Crystal, System, Functional, Remark, Result
surface-bound BH on the (10-11) facet of ruthenium, surface cell area 0.93 nm², RPBE//rev-vdW-DF2, -, "mean formation energy per adsorbate (1.1 per nm², against BH3(g) and H2(g)) -2.09 eV; mean formation energy per adsorbate (4.3 per nm², against BH3(g) and H2(g)) -1.98 eV; mean formation energy per adsorbate (7.6 per nm², against BH3(g) and H2(g)) -1.84 eV; mean formation energy per adsorbate (9.7 per nm², against BH3(g) and H2(g)) -1.76 eV; mean formation energy per adsorbate (11.9 per nm², against BH3(g) and H2(g)) -1.70 eV; mean formation energy per adsorbate (15.1 per nm², against BH3(g) and H2(g)) -1.63 eV"
Ag_6 on clean distorted-cubic TaN(100), "lowest total energy among the structures sampled, no cluster-surface reaction", PBEsol, "the same calculation in r2SCAN+rVV10 missed its lab check; a soft, vacancy-free slab, unlike the real crystal", binding energy per atom against isolated adatoms (positive if bound) 0.54 eV; energy per atom relative to the bulk metal 0.61 eV; binding energy per atom against free atoms (positive if bound) 2.48 eV; energy to split into adsorbed clusters of 4 and 2 atoms 1.14 eV; energy to split into adsorbed clusters of 3 and 3 atoms 1.36 eV